DFT results

Crystal; Space group; Theory; Result; experimental value
tetragonal Ba1 Pt1 Si1 Sn2; I4mm; DFT-HSE06; "elastic constant C33 135.0 GPa; elastic constant C44 49.94 GPa; highest Γ-point phonon frequency of the simulation cell 322.9 cm-1; mixing enthalpy with respect to I4mm BaPtSn3 and I4mm BaPtSi3 24.48 meV/atom; VRH Poisson's ratio 0.246; longitudinal acoustic velocity (polycrystalline average) 4.112 km s⁻¹"; -
calcite (CaCO3); -; DFT-PBEsol; "elastic constant C33 85.89 GPa; elastic constant C44 34.71 GPa; VRH Poisson's ratio 0.323; longitudinal acoustic velocity (polycrystalline average) 6.764 km s⁻¹; transverse wave speed cT in a polycrystalline solid 3.458 km s⁻¹; Debye temperature ΘD from the average sound velocity 501.1 K"; C33 = 80.1 GPa (calcite, single crystal, 298 K), C44 = 32.1 GPa (calcite, single crystal, 348 K), Poisson's ratio = 0.316 (calcite, 298 K, Hill average of single-crystal stiffnesses, ultrasonic pulse), longitudinal speed of sound = 6.41 km/s (calcite), transverse speed of sound = 3.421 km/s (calcite, 298 K, Hill average from measured single-crystal stiffnesses, ultrasonic pulse), Debye temperature = 495 K (298 K, from elastic constants, sound velocities)
tetragonal C1 N3 Ta1 V3; P4mm; DFT-PBEsol; "elastic constant C33 542.1 GPa; elastic constant C44 124.6 GPa; VRH Poisson's ratio 0.284; longitudinal acoustic velocity (polycrystalline average) 7.914 km s⁻¹; transverse wave speed cT in a polycrystalline solid 4.350 km s⁻¹; Debye temperature ΘD from the average sound velocity 689.7 K"; -
rhombohedral ordered AlP0.5As0.25Sb0.25; R3m; DFT-PBEsol; "elastic constant C33 142.5 GPa; elastic constant C44 33.30 GPa; VRH Poisson's ratio 0.272; empirical Vickers hardness estimate 5.835 GPa; longitudinal acoustic velocity (polycrystalline average) 6.116 km s⁻¹; transverse wave speed cT in a polycrystalline solid 3.421 km s⁻¹"; -
ScTa2Al4; I4/mmm; DFT-HSE06; "elastic constant C33 292.9 GPa; elastic constant C44 90.85 GPa; VRH Poisson's ratio 0.215; longitudinal acoustic velocity (polycrystalline average) 6.097 km s⁻¹; transverse wave speed cT in a polycrystalline solid 3.672 km s⁻¹; Debye temperature ΘD from the average sound velocity 464.4 K"; -
Hf4PdHg; P4/mmm; DFT-PBEsol; "elastic constant C33 149.3 GPa; elastic constant C44 78.79 GPa; VRH Poisson's ratio 0.336; longitudinal acoustic velocity (polycrystalline average) 3.760 km s⁻¹; transverse wave speed cT in a polycrystalline solid 1.867 km s⁻¹; Debye temperature ΘD from the average sound velocity 230.1 K"; -
tetragonal Ag1 O2 Rb1 Zn1; I4mm; N12; "elastic constant C33 93.97 GPa; elastic constant C44 3.84 GPa; VRH Poisson's ratio 0.390; longitudinal acoustic velocity (polycrystalline average) 3.110 km s⁻¹; transverse wave speed cT in a polycrystalline solid 1.323 km s⁻¹; Debye temperature ΘD from the average sound velocity 167.5 K"; -
RuRhNiAl3; P4mm; DFT-PBEsol; "elastic constant C33 351.7 GPa; elastic constant C44 116.8 GPa; free-carrier plasma energy averaged over all directions 4.374 eV; intraband plasma frequency ωp (E ∥ ab) 4.611 eV; c-axis unscreened plasma energy 3.858 eV; direction-averaged resistivity scaling figure of merit (ρ0λ) 16.35 10⁻¹⁶ Ω m²"; -
tetragonal Ti2 Zn1 Zr3; P4/mmm; DFT-PBEsol; "elastic constant C33 124.6 GPa; elastic constant C44 59.06 GPa; VRH Poisson's ratio 0.360; longitudinal acoustic velocity (polycrystalline average) 4.811 km s⁻¹; transverse wave speed cT in a polycrystalline solid 2.253 km s⁻¹; Debye temperature ΘD from the average sound velocity 282.8 K"; -
hexagonal Al1 Hf1 Si1; P-62m; DFT-PBEsol; "elastic constant C33 197.1 GPa; elastic constant C44 66.56 GPa; VRH Poisson's ratio 0.370; longitudinal acoustic velocity (polycrystalline average) 4.826 km s⁻¹; transverse wave speed cT in a polycrystalline solid 2.191 km s⁻¹; Debye temperature ΘD from the average sound velocity 290.5 K"; -
AgYAl; P63/mmc; DFT-PBEsol; "elastic constant C33 88.25 GPa; elastic constant C44 46.70 GPa; VRH Poisson's ratio 0.259; longitudinal acoustic velocity (polycrystalline average) 4.881 km s⁻¹; transverse wave speed cT in a polycrystalline solid 2.784 km s⁻¹; Debye temperature ΘD from the average sound velocity 334.3 K"; -
hexagonal Bi1 In2 Ni3; P6/mmm; DFT-PBEsol; "elastic constant C33 195.3 GPa; elastic constant C44 50.31 GPa; VRH Poisson's ratio 0.331; longitudinal acoustic velocity (polycrystalline average) 4.214 km s⁻¹; transverse wave speed cT in a polycrystalline solid 2.119 km s⁻¹; Debye temperature ΘD from the average sound velocity 273.3 K"; -
tetragonal Hf2 N3 Ru1; I4/mmm; DFT-PBEsol; "elastic constant C33 493.0 GPa; elastic constant C44 36.02 GPa; free-carrier plasma energy averaged over all directions 5.481 eV; intraband plasma frequency ωp (E ∥ ab) 6.544 eV; c-axis unscreened plasma energy 2.115 eV; direction-averaged resistivity scaling figure of merit (ρ0λ) 12.42 10⁻¹⁶ Ω m²"; -
trigonal Ca1 I1 O6 Tl1; P312; PBEsol+D3; "elastic constant C33 84.28 GPa; elastic constant C44 35.80 GPa; VRH Poisson's ratio 0.315; longitudinal acoustic velocity (polycrystalline average) 4.700 km s⁻¹; transverse wave speed cT in a polycrystalline solid 2.441 km s⁻¹; Debye temperature ΘD from the average sound velocity 335.4 K"; -
tetragonal Ba1 Ga1 Ge1 Zn2; I4mm; DFT-PBEsol; "elastic constant C33 90.49 GPa; elastic constant C44 52.76 GPa; free-carrier plasma energy averaged over all directions 4.611 eV; intraband plasma frequency ωp (E ∥ ab) 4.810 eV; c-axis unscreened plasma energy 4.186 eV; (ρλ)_c 18.48 10⁻¹⁶ Ω m²"; -
hexagonal Al1 As1 N2 Zr4; P-6m2; DFT-PBEsol; "elastic constant C33 282.6 GPa; elastic constant C44 130.0 GPa; VRH Poisson's ratio 0.237; longitudinal acoustic velocity (polycrystalline average) 6.759 km s⁻¹; transverse wave speed cT in a polycrystalline solid 3.970 km s⁻¹; Debye temperature ΘD from the average sound velocity 522.2 K"; -
trigonal ordered Sn0.5Ge0.5Pb2; P3m1; DFT-r2SCAN; "elastic constant C33 54.43 GPa; elastic constant C44 10.43 GPa; VRH Poisson's ratio 0.349; longitudinal acoustic velocity (polycrystalline average) 2.574 km s⁻¹; transverse wave speed cT in a polycrystalline solid 1.238 km s⁻¹; Debye temperature ΘD from the average sound velocity 123.9 K"; -
NbNi6Sn; P4/mmm; DFT-PBEsol; "elastic constant C33 288.7 GPa; elastic constant C44 107.6 GPa; VRH Poisson's ratio 0.307; longitudinal acoustic velocity (polycrystalline average) 5.863 km s⁻¹; transverse wave speed cT in a polycrystalline solid 3.092 km s⁻¹; Debye temperature ΘD from the average sound velocity 447.4 K"; -
trigonal N6 Nb2 W1 Zr3; P3m1; DFT-PBEsol; "elastic constant C33 554.9 GPa; elastic constant C44 127.0 GPa; VRH Poisson's ratio 0.283; longitudinal acoustic velocity (polycrystalline average) 7.447 km s⁻¹; transverse wave speed cT in a polycrystalline solid 4.098 km s⁻¹; Debye temperature ΘD from the average sound velocity 612.2 K"; -
trigonal As1 Cs1 Ga1 H1; P3m1; DFT-PBEsol; "elastic constant C33 43.87 GPa; elastic constant C44 23.44 GPa; VRH Poisson's ratio 0.240; longitudinal acoustic velocity (polycrystalline average) 3.598 km s⁻¹; transverse wave speed cT in a polycrystalline solid 2.105 km s⁻¹; Debye temperature ΘD from the average sound velocity 241.7 K"; -
tetragonal Al7 Ba2 Si1; P-4m2; DFT-PBEsol; "elastic constant C33 111.8 GPa; elastic constant C44 40.16 GPa; VRH Poisson's ratio 0.252; longitudinal acoustic velocity (polycrystalline average) 5.300 km s⁻¹; transverse wave speed cT in a polycrystalline solid 3.050 km s⁻¹; Debye temperature ΘD from the average sound velocity 356.7 K"; -
tetragonal Ag1 B1 S2; I-42d; DFT-PBEsol; "elastic constant C33 116.2 GPa; elastic constant C44 11.19 GPa; highest Γ-point phonon frequency of the simulation cell 648.2 cm-1; VRH Poisson's ratio 0.404; longitudinal acoustic velocity (polycrystalline average) 5.260 km s⁻¹; transverse wave speed cT in a polycrystalline solid 2.108 km s⁻¹"; -
tetragonal Ga1 Si1 Zr4; I422; DFT-HSE06; "elastic constant C33 240.9 GPa; elastic constant C44 99.89 GPa; VRH Poisson's ratio 0.223; longitudinal acoustic velocity (polycrystalline average) 5.995 km s⁻¹; transverse wave speed cT in a polycrystalline solid 3.582 km s⁻¹; Debye temperature ΘD from the average sound velocity 436.1 K"; -
BaPbWO6; P312; DFT-PBEsol; "elastic constant C33 74.73 GPa; elastic constant C44 26.28 GPa; VRH Poisson's ratio 0.344; longitudinal acoustic velocity (polycrystalline average) 4.003 km s⁻¹; transverse wave speed cT in a polycrystalline solid 1.954 km s⁻¹; Debye temperature ΘD from the average sound velocity 257.7 K"; -